clean a-InGaZnO4, etch step CHF3(g) → CHF2 (on 1 O) + F (on 1 Ga) (CHF3 breaking its C-F bond), surface unit cell of 1.16 nm²; rev-vdW-DF2//r2SCAN+rVV10 (remark: not checked against measurements; one patch of a glass that a learned potential made); adsorption energy before reaction (negative if bound) -0.54 eV; reaction energy (from the separated reactants to the product) -1.66 eV
electron-induced dipolar dissociation of gaseous Co(CO)(NO)(PH3) into Co(CO)(PH3)⁺ and NO⁻; PBE0-D3(BJ)//ωB97X-D3(BJ) (remark: not checked against measurements); thermochemical threshold energy at 0 K 7.74 eV
otherwise H-terminated Si(001)-(2×1), reaction Cl* + H* → HCl(g) (recombinative desorption) with one atom from each of two neighbouring top atoms that aren't dimerised (SiH-Cl and GeH-H), surface cell area 2.36 nm²; transition-state theory on ωB97M-V//r2SCAN+rVV10 (remark: r2SCAN+rVV10 missed its lab check on barriers; a lower path may exist); log10 of the rate constant of crossing the barrier in s⁻¹ (400 °C) -3.4; log10 of the rate constant of crossing the barrier in s⁻¹ (600 °C) 0.4; log10 of the rate constant of crossing the barrier in s⁻¹ (800 °C) 2.7; log10 of the rate constant of crossing the barrier in s⁻¹ (1000 °C) 4.4
MoO2I* → MoO2* + I* on the Si-terminated (10-11) surface of hexagonal MoSi2; harmonic transition-state theory on RPBE//rev-vdW-DF2 (remark: the barrier may be too low, as DFT didn't follow the whole path); log10 of the forward rate constant in s⁻¹ (200 °C) 5.1; log10 of the forward rate constant in s⁻¹ (300 °C) 6.3; log10 of the forward rate constant in s⁻¹ (400 °C) 7.2
ZrRhGa (P-62m), r2SCAN structure; PBEsol + Boltzmann transport with a constant relaxation time (remark: the same calculation in r2SCAN missed its lab check on Hall coefficients for a constant mean free path; so anisotropic that a polycrystal's value can lie far from the mean); ordinary weak-field Hall coefficient at 295 K (negative if electron-like) (field along a) -1.65 ×10⁻¹⁰ m³/C; ordinary weak-field Hall coefficient at 295 K (negative if electron-like) (field along c) -0.023 ×10⁻¹⁰ m³/C; ordinary weak-field Hall coefficient at 295 K (negative if electron-like) (averaged over directions) -1.10 ×10⁻¹⁰ m³/C
monoclinic (P21/c) ZrO2 with In on 6.25% of the cation sites and compensating vacancies on 1.56% of the O sites, stress-free, one quasi-random Zr30In2O63 cell; r2SCAN meta-GGA; mean static permittivity (at fixed strain) 19.7; lowest principal static permittivity (at fixed strain) 16.3; middle principal static permittivity (at fixed strain) 20.7; highest principal static permittivity (at fixed strain) 22.2
gaseous Si(nPr)(OMe)2⁺, singlet, cation of: dimethoxo(propyl)silicon; ωB97X-D3(BJ); zero-point energy 4.952 eV
dissociative electron attachment to gas-phase TiCl2(NH2) forming NH2⁻ and TiCl2; B2GP-PLYP-D3(BJ)//ωB97X-D3(BJ) (remark: not checked against measurements); thermochemical threshold energy at 0 K 3.20 eV
amorphous In-Ga-Zn-O (In:Ga:Zn = 2:2:1), O atom (neighbours Ga at 1.81 Å (which has 4 O), Zn at 2.00 Å (5 O), In at 2.16 Å (5 O); 2.41 Å from the defect) at interstitial H (charge -1; as H on metal; nearest metals Zn at 1.6 Å, In at 2.1 Å, Ga at 2.7 Å, In at 2.8 Å and In at 3.3 Å); HSE06 on r2SCAN geometries (remark: such values missed their lab check; a learned potential made the glass; usually not the lowest form at this charge; includes a lasting rearrangement of the glass); quadrupole coupling C_Q of ¹⁷O -4.61 MHz; field-gradient asymmetry η 0.24
gaseous CrO(OH), name: hydroxooxochromium; ωB97M-V//ωB97X-D3(BJ) (remark: not checked against measurements; the double hybrid and the other functionals disagree); anion vertical detachment energy 1.61 eV
bare α-quartz SiO2(0001), closed by siloxane bridges, band of the antisymmetric C-H stretch of CH3 bonded to N (the 4th highest in wavenumber of 4 such; 4 modes per cell) at the reacting site after the step Hf(NEtMe)4 → Hf(NEtMe)3* + NEtMe*, 1.4 nm² supercell; r2SCAN+rVV10 (remark: such values missed their lab check in r2SCAN+rVV10; the product may have lower forms); harmonic wavenumber of the band's lowest mode 2968 cm-1; harmonic wavenumber of the band's highest mode 3010 cm-1
bare cubic TaN(100), distorted, C atom (in C3H9Si; bonded to 3 H and Si; C-Si 1.92 Å) of reacted SiMe3(NHSiMe3) (split into C3H10NSi (on Ta) and C3H9Si (on Ta)), coverage 0.65 per nm²; RPBE ΔSCF on r2SCAN+rVV10 geometries (remark: not checked against measurements; the thin slab distorts; the surface is metastable, as it has a lower form; the slab is probably too thin, so it may be 0.4 eV off; other products may be lower); core-level C 1s binding-energy shift (relative to C bonded to 3 H and Si in gaseous SiMe3(NHSiMe3), after adding the adsorbate-free surface's work function) -1.95 eV
substitutional Si on Ru sites at the Σ3 (111)[1-10] STGB in CsCl-structured RuAl, solute coverage 6.49 atoms/nm²; LAK + Landauer transport (remark: the same calculation in r2SCAN missed its lab check on pure metals' clean boundaries; the functionals differ widely on the added resistance; may not be converged); specific resistance added to the clean boundary's 0.34 fΩ m²; specific resistance 1.87 fΩ m²; mean electron reflection probability 72.1 %; Landauer conductance per area 0.3860 ×10¹⁵ S/m²
isolated neutral S–Cl diatomic system, lowest electronic state found, relative to the separated-atom limit; scalar-relativistic CCSD(T) (remark: not checked against measurements); interaction energy (1.6 Å apart) 0.160 eV; interaction energy (1.8 Å apart) -2.302 eV
dissociation of adsorbed HfNBr2 into adsorbed HfNBr and Br on the Hf/N-terminated HfN(100) surface; harmonic transition-state theory on RPBE//rev-vdW-DF2 (remark: the program warned about an electronic state); log10 of the forward rate constant in s⁻¹ (200 °C) 3.4; log10 of the forward rate constant in s⁻¹ (300 °C) 5.1; log10 of the forward rate constant in s⁻¹ (400 °C) 6.2; log10 of the backward rate constant in s⁻¹ (300 °C, per site at unit coverages) 6.5
antipolar orthorhombic (Pbca) Hf0.5Zr0.5O2 with Ba on 3.12% of the cation sites and compensating vacancies on 1.56% of the O sites, stress-free, one quasi-random Zr16Hf15BaO63 cell; r2SCAN meta-GGA (remark: not checked against measurements); shortest edge of the pseudocubic cell 5.032 Å; middle edge of the pseudocubic cell 5.115 Å; longest edge of the pseudocubic cell 5.275 Å
hydroxylated monoclinic HfO2(-111), with 2.3 terminal OH and 2.3 bridging OH per nm², band of the bend of OH bonded to Hf (one mode per cell) at the reacting site before the step O-H* + SiMe3(NMe2) → O-SiMe3* + HNMe2, 1.3 nm² cell; DFT (PBEsol) (remark: not checked against measurements); infrared intensity (per cell, field normal to the surface) 18 km/mol
m-Hf0.5Zr0.5O2 (110) slab in vacuum (P21/c, 8 cation layers), ordered in alternate Hf and Zr planes, 2×1 simulation cell, zero adsorbate coverage; r2SCAN+rVV10 (remark: the same calculation in HSE06 missed its lab check; the k-mesh can miss a band edge); ionisation energy (from the bulk band edge, face with the higher vacuum level) 6.16 eV; ionisation energy (from the bulk band edge, face with the lower vacuum level) 6.11 eV
α-quartz GeO2 (No. 152), B replacing Ge, charge 0, spin 1/2, about C1 symmetry, nucleus: O with 1 Ge at 1.78 Å, with the most spin; HSE06 hybrid DFT; isotropic ¹⁷O hyperfine coupling a -37.1 MHz; axial ¹⁷O hyperfine coupling b (A∥ = a + 2b) -138 MHz; quadrupole coupling eQVzz/h of ¹⁷O -15.0 MHz; field-gradient asymmetry η 0.81; net spin on the atom (in its Voronoi cell) 0.959 electrons; net s spin on the atom (in its PAW sphere) 0.012 electrons
isolated Ni atom on substrate-free 1H-MoS2 single layer with a same-side S vacancy pair on nearest-neighbour sites of the upper face, at the saddle point for penetration through the sheet; r2SCAN+rVV10 (remark: the top is a crossing of two electronic states); deformation energy of the sheet 5.23 eV
SiClBr2 + Br⁻ channel of DEA to gaseous SiClBr3; B2GP-PLYP-D3(BJ)//ωB97X-D3(BJ) (remark: not checked against measurements); thermochemical threshold energy at 0 K 0.53 eV
the gas-phase dissociative electron attachment e⁻ + SiH3(CH2Ph) → SiH3 + CH2Ph⁻; ωB97M-V//ωB97X-D3(BJ) (remark: not checked against measurements); thermochemical threshold energy at 0 K 2.38 eV
orthorhombic NiSi (No. 62), migration of the Ru_Ni–V_Ni pair, path: the lowest for long-range travel along one line; RPBE (remark: a rival form or path lies close; not checked against measurements); migration volume (positive if pressure raises the barrier) 2.9 Å³; slope of the migration barrier with tensile biaxial strain in the (001) plane -16 meV/%; slope of the migration barrier with tensile strain under uniaxial stress along [100] 20 meV/%
individual Pd atom on the (111) surface of Cu; DFT (PBEsol) (remark: the same calculation in r2SCAN+rVV10 missed its lab check on metal adatoms); adsorption energy from the free atom (negative if bound) -3.473 eV